How well do first-principles methods describe δ-TaN (Fm-3m)?

### Band gap
| source | value | notes |
|---|---|---|
| experiment | 0 eV | NaCl type, a metal, no gap |
| HSE | 0.00 eV | calculated |
| GGA-PBE | 0.00 eV | calculated |
| OFR2 | 0.00 eV | calculated |
| HSEsol | 0.00 eV | calculated |
| WC | 0.00 eV | calculated |
| optB88-vdW | 0.00 eV | calculated |
| PBEsol+SOC | 0.00 eV | calculated |
| AM05+SOC | 0.00 eV | calculated |
| LAK | 0.00 eV | calculated |
| r²SCAN | 0.00 eV | calculated |
| GGA-PBEsol | 0.00 eV | calculated |
| PBE+SOC | 0.00 eV | calculated |
| LDA | 0.00 eV | calculated |
| RPBE | 0.00 eV | calculated |

### Lattice constant a
| source | value | notes |
|---|---|---|
| experiment | 4.336 Å | δ, fcc |
| experiment | 4.323 Å | cubic, powder |
| rev-vdW-DF2 | 4.401 Å | calculated |
| GGA-PBE | 4.417 Å | calculated |
| r²SCAN+rVV10 | 4.387 Å | calculated |
| optB88-vdW | 4.419 Å | calculated |
| HSE | 4.374 Å | calculated |
| r²SCAN+D3 | 4.382 Å | calculated |
| PBE0 | 4.381 Å | calculated |
| GGA-PBEsol | 4.379 Å | calculated |
| BEEF-vdW | 4.421 Å | calculated |
| LDA | 4.359 Å | calculated |
| r²SCAN | 4.397 Å | calculated |
| MS2 | 4.379 Å | calculated |
| SCAN | 4.378 Å | calculated |
| OFR2 | 4.388 Å | calculated |

### Density
| source | value | notes |
|---|---|---|
| experiment | 15.6 g/cm³ | δ, fcc |
| r²SCAN+rVV10 | 15.34 g/cm³ | calculated |
| GGA-PBE | 15.03 g/cm³ | calculated |
| LDA | 15.63 g/cm³ | calculated |
| HSE | 15.4 g/cm³ | calculated |
| GGA-PBEsol | 15.43 g/cm³ | calculated |
| r²SCAN | 15.24 g/cm³ | calculated |